First-principles data

* nitrogen incorporated in place of oxygen in the amorphous InGaZnO₄ network, O site, original bond lengths 1.91 Å (Zn) and 2.16, 2.16, 2.29 Å (In): HSE06 (relaxed in HSE06) (remark: a learned potential made the glass; not checked against measurements, and a related check on crystals missed; one site in one model) transition level ε(0/+1) measured down from the CBM 1.36 eV, transition level ε(-1/0) measured down from the CBM 1.02 eV, transition level ε(-1/+1) measured from the VBM 1.33 eV, transition level ε(0/+1) measured from the VBM 1.17 eV, transition level ε(-1/0) measured from the VBM 1.50 eV
* single Y atom adsorbed on a suspended h-BN monolayer: dielectric-dependent range-separated hybrid r²SCAN (remark: the electrons may not be bound; the conduction band edge is a weakly bound state; such values missed their lab check) transition level ε(-1/0) measured down from the CBM 1.07 eV
* F on O's site in amorphous In-Zn oxide (In:Zn = 5:1), at an O site originally bonded to In at 2.10 Å, In at 2.11 Å, In at 2.15 Å: hybrid DFT (HSE06) (remark: a learned potential made the glass; not checked against measurements; one site in one model; may include the glass's own relaxation; the ion has left its site, so it's more like an interstitial near a neutral vacancy; in a larger cell the conduction band may take its electrons) transition level ε(-1/+1) measured down from the CBM -1.30 eV
* vacant O site in amorphous In–Zn oxide (In:Zn = 1:1), simulation cell of 162 atoms, sample ID 2: HISS (remark: a learned potential made the glass; not checked against measurements) energy separation EC − ET for the +2/0 transition between the lowest-energy sites of the two charge states 0.07 eV